Computed values

Na2ZnIn3 (R-3m), (11-23) surface
functional: DFT (r2SCAN)
surface energy: 0.45 J/m2

Li₃VSe₄ (P4̄3m, cubic)
functional: r2SCAN+rVV10
bulk modulus: 11 GPa

SrCuAs (P6₃/mmc, hexagonal)
functional: derived from AMSET without the carriers' screening of phonons (r2SCAN's bands fitted to HSE06's, with spin-orbit coupling), and from the phonons' Boltzmann equation (r2SCAN)
peak figure of merit with holes at 300 K for the calculated lattice: 0.0387

Au₂Sb₃ (P6₃/mmc, hexagonal)
functional: r2SCAN+D4
net magnetic moment: 0.00 μB/atom

rhombohedral perovskite BiAlO₃
functional: r2SCAN+rVV10
volume: 11.0 Å³/atom

D022 NbAl3 (I4/mmm)
functional: DFT (r2SCAN)
formation energy: -0.48 eV/atom

InSn₂Te₃ (P3̄m1, trigonal)
functional: r2SCAN+rVV10
density: 6.59 g/cm³
energy above competing phases: 28 meV/atom
cohesive energy: 3.16 eV/atom
states at Fermi level: 0.336 per eV per atom

Ca₅CuPb₃ (P6₃/mcm, hexagonal)
functional: DFT (PBEsol)
density: 5.72 g/cm³
energy above competing phases: 76 meV/atom
states at Fermi level: 0.48 per eV per atom

Sc₆Ni₁₆Si₇ (Fm3̄m, cubic)
functional: DFT (r2SCAN)
ratio of the second-greatest to the greatest of the three principal plasma energies: 1
share of sunlight that a flat surface absorbs: 41 %
transmittance of daylight through a film 10 nm thick: 28 %
plasmonic quality −ε1/ε2 at 633 nm: 0.13
reflectance at 633 nm: 54 %
contrast of the reflectance between polarisations at 633 nm: 0 points

BaGe₆N₈ (Imm2, orthorhombic), NM calculation
functional: DFT (r2SCAN)
volume: 13.8 Å³/atom

Ho₄Rh₇Ge₆ (Im3̄m, cubic)
functional: DFT (r2SCAN)
density: 10.48 g/cm³
energy above competing phases: -51 meV/atom
states at Fermi level: 0.50 per eV per atom

NdScSi (I4/mmm)
functional: DFT (r2SCAN)
bulk modulus: 72 GPa

Ba₄Nb₂O₉ (P6₃/m, hexagonal)
functional: r2SCANh
calculated least direct gap: 4.98 eV
density: 5.52 g/cm³
energy above competing phases: -8 meV/atom

CaZn₂N₂ (P3̄m1, trigonal)
functional: DFT (r2SCAN)
lattice thermal conductivity in its best direction at 300 K by the Boltzmann equation in r2SCAN: 10.35 W/(m K)

HfTeSe (P3m1)
functional: r2SCAN+rVV10
formation energy: -1.25 eV/atom

CsHgBi3 (Cmcm)
functional: r2SCAN+rVV10
density: 8.72 g/cm³
energy above competing phases: 42 meV/atom
cohesive energy: 2.02 eV/atom
states at Fermi level: 0.47 per eV per atom

Cd4ZnS5 (I-4)
functional: DFT (r2SCAN)
net magnetic moment: 0.00 μB/atom

kesterite Cu₂ZnGeSe₄
functional: DFT (r2SCAN)
shear modulus: 31 GPa
Young's modulus: 80 GPa

Ag₂CdSiTe₄ (I4̄2m, tetragonal)
functional: r2SCAN+rVV10
formation energy: -0.18 eV/atom

chalcopyrite CuGaTe2 (I-42d)
functional: HSE06+D3
remark: without LO-TO splitting
highest zone-center phonon frequency: 224 cm-1

TlV3O9 (C2/c), (100) surface
functional: DFT (r2SCAN)
surface energy: 0.59 J/m2

Pb₃CdSe₄ (R3̄m, rhombohedral)
functional: Boltzmann equation in r2SCAN+rVV10
mean width of the phonons, as a share of their frequency, at 300 K by the Boltzmann equation in r2SCAN: 8.75 %

Ag₂ZnSiO₄ (Pc, monoclinic)
functional: DFT (r2SCAN)
bulk modulus: 113 GPa

zircon-type YAsO₄
functional: perturbation theory (r2SCAN)
electronic permittivity, as AMSET was given it: 3.3